Computed values

Within PET-MAD-S 1.6 (machine-learned potential), Br substituting for Te in Cu3NiTe4 [P-43m] (1 in 16) is found to have a substitution energy of -0.48 eV. Within DD-RSH-CAM, Ga substituting for Si in Al2SiO5 [Pnnm] (1 in 4) is found to have a computed gap between filled and empty levels of 6.136 eV, a net spin moment of the cell of 1 μB and a largest spin moment on one atom of 0.724 μB. MnK$_{2}$H$_{6}$ [Fm$\bar{3}$m, No. 225] was studied in PET-OMat-S (machine-learned potential), where its bulk modulus equals 15 GPa. RuTiSr$_{3}$O$_{7}$ [I4mm, No. 107] was studied in HSEsol, where its largest spin moment on one atom equals 1.255 μB. Zr substituting for Hf in Hf6O [R-3] (1 in 24) was studied in PET-OMAD-S (machine-learned potential), where its substitution energy equals -0.03 eV. Within GGA-PBEsol, Cd substituting for Ag (next to 8 Ag and 4 Ga) in Ag6GaAl [P4/mmm] (1 in 24) is found to have a density of states within about 0.4 eV of the Fermi level of 0.299 states/eV per atom. Within SevenNet-0 (machine-learned potential), neutral interstitial Cu in Mg$_{4}$RbSb$_{3}$ [P4/mmm, No. 123] (relative to the pure elements, supercell of 32 atoms) is found to have a formation energy of 0.48 eV. Within HSE, the (10-10) surface of Sc3RhNi2Sn3 [P-62m] (6.3 Å film) is found to have a work function of 3.75 eV.